Computed values

[r2SCAN+U, scaled to measurement] Ca3Si2O7 (space group Ima2): r2SCAN+U-derived photon energy of Mn(II) emission = 2.12 eV
[HSE06, as a correction to r2SCAN+rVV10] OTl₂ (space group R3̄m), (0001) slab: HSE06 depth of the valence band maximum below the vacuum level = 4.92 eV, electron affinity χ calculated with HSE06 = 3.85 eV